Calculated properties

CdSnAsSb (Cc), Zn substituting for Cd, 1 in 8 / r²SCAN / lattice parameter a: 8.948 angstrom / b: 8.959 angstrom / c-axis length: 7.613 angstrom / average distance from the impurity site to the 4 nearest atoms: 2.599 angstrom / relative change in mean atomic volume: -1.306 %
Ca2MgRh2 (C2/m) / GGA-PBEsol / lattice parameter a: 9.561 angstrom / b: 5.741 angstrom / c-axis length: 4.222 angstrom / density ρ: 4.952 g cm⁻³ / mean NN distance: 2.767 angstrom / mean interatomic distance between rhodium and its 3 nearest neighbouring atoms: 2.621 angstrom
La3Y2LuO9 (P3m1, no. 156) / HSE / lattice parameter a: 6.105 angstrom / c-axis length: 9.428 angstrom
Ba4Zn2Si4SO13 (P1, no. 1) / HSE / lattice parameter a: 6.896 angstrom / b: 7.029 angstrom / c-axis length: 8.491 angstrom
Ru3IrCo3 (P3m1, no. 156), Ru-site Mn (Mn(Ru)) (site 6 of 6), x_Mn = 5.56% / GGA-PBEsol / lattice parameter a: 2.635 angstrom / c-axis length: 28.59 angstrom / average distance from the impurity site to the 12 nearest atoms: 2.576 angstrom / relative change in mean atomic volume: -0.593 %
Sn3PO4F3 (R3, no. 146), P-site As (As(P)), 1/4 substitution / r²SCAN / lattice parameter a: 11.95 angstrom / c-axis length: 4.676 angstrom / average distance from the impurity site to the 4 nearest atoms: 1.691 angstrom / relative change in mean atomic volume: 0.573 %
Heusler TiCo2Al (Fm-3m, no. 225), Co-site Hf (Hf(Co)), 1/16 substitution / r²SCAN (remark: doubtful) / lattice parameter a: 5.875 angstrom / average distance from the impurity site to the 8 nearest atoms: 2.681 angstrom / relative change in mean atomic volume: 3.981 %
Ti2Cr2AlC3 (P63/mmc), Mn substituting for Cr, 8.33% Mn / r²SCAN / lattice parameter a: 3.000 angstrom / c-axis length: 22.72 angstrom / average distance from the impurity site to the 3 nearest atoms: 1.983 angstrom / relative change in mean atomic volume: -0.199 %
CaCu2AsSb (P3m1, no. 156) / r²SCAN / lattice parameter a: 4.027 angstrom / c-axis length: 7.541 angstrom / density ρ: 5.705 g cm⁻³ / mean NN distance: 2.528 angstrom / mean interatomic distance between antimony and its 4 nearest neighbouring atoms: 2.600 angstrom
antiperovskite Sc3InN (Pm-3m), C substituting for N, 1 in 8 / r²SCAN / lattice parameter a: 4.465 angstrom / average distance from the impurity site to the 6 nearest atoms: 2.243 angstrom / relative change in mean atomic volume: 0.726 %
ScCuGe (P31m, no. 157) / r²SCAN / lattice parameter a: 6.500 angstrom / c-axis length: 3.960 angstrom
CaMoO3 (Pnma), Sb substituting for Ca, 12.5% Sb / r²SCAN / lattice parameter a: 5.646 angstrom / b: 7.764 angstrom / c-axis length: 5.389 angstrom / average distance from the impurity site to the 8 nearest atoms: 2.564 angstrom / relative change in mean atomic volume: 0.673 %
1T-TiSe2 (P-3m1), Lu substituting for Ti, 11.1% Lu / r2SCAN+D3(BJ) / lattice parameter a: 3.590 angstrom / c-axis length: 5.973 angstrom / average distance from the impurity site to the 6 nearest atoms: 2.711 angstrom / relative change in mean atomic volume: 2.001 %
Fe2Si (P-3m1), Sb substituting for Si, 8.33% Sb / r²SCAN (remark: doubtful) / lattice parameter a: 3.940 angstrom / c-axis length: 4.879 angstrom / average distance from the impurity site to the 8 nearest atoms: 2.492 angstrom / relative change in mean atomic volume: 3.087 %
TiMnCu4In2 (P4/mmm, no. 123), Ti-site Mo (Mo(Ti)), 1/4 substitution / GGA-PBEsol / lattice parameter a: 4.338 angstrom / c-axis length: 6.125 angstrom / average distance from the impurity site to the 8 nearest atoms: 2.674 angstrom / relative change in mean atomic volume: -0.164 %
ilmenite-type ZnGeO3 (R-3), Pb substituting for Zn, 1 in 8 / r²SCAN / lattice parameter a: 5.019 angstrom / c-axis length: 14.20 angstrom / average distance from the impurity site to the 3 nearest atoms: 2.273 angstrom / relative change in mean atomic volume: 4.677 %
Sr2Ti2AsSbOF2 (I4mm, no. 107) / r²SCAN / lattice parameter a: 4.072 angstrom / c-axis length: 20.23 angstrom
TiTa3Co8 (P-4m2, no. 115), Ta-site Zr (Zr(Ta)) (next to 12 Co and 4 Ta), 1/6 substitution / r²SCAN / lattice parameter a: 4.776 angstrom / c-axis length: 6.759 angstrom / average distance from the impurity site to the 16 nearest atoms: 2.863 angstrom / relative change in mean atomic volume: 1.034 %
CdGe2O5 (P-1, no. 2), Cd-site Au (Au(Cd)), 1/4 substitution / r²SCAN / lattice parameter a: 5.362 angstrom / b: 5.515 angstrom / c-axis length: 6.989 angstrom / average distance from the impurity site to the 8 nearest atoms: 2.526 angstrom / relative change in mean atomic volume: 0.490 %
ZrSn4Se10 (P-3m1, no. 164) / r2SCAN+D3(BJ) / lattice parameter a: 3.818 angstrom / c-axis length: 31.07 angstrom
Pt2Pd13 (P-1) / r²SCAN / lattice parameter a: 6.183 angstrom / b: 6.185 angstrom / c-axis length: 6.763 angstrom
HfCoSi2 (Cmcm, no. 63) / r²SCAN / lattice parameter a: 3.744 angstrom / b: 15.62 angstrom / c-axis length: 3.889 angstrom / density ρ: 8.578 g cm⁻³ / mean NN distance: 2.336 angstrom / shortest interatomic distance: 2.124 angstrom
Ca3SbBr3 (Pm-3m, no. 221) / r²SCAN / lattice parameter a: 6.101 angstrom
NaPdTl2F6 (I4/mmm, no. 139), Tl-site Ge (Ge(Tl)), 1/6 substitution / r²SCAN / lattice parameter a: 6.322 angstrom / c-axis length: 8.306 angstrom / relative change in mean atomic volume: 4.751 %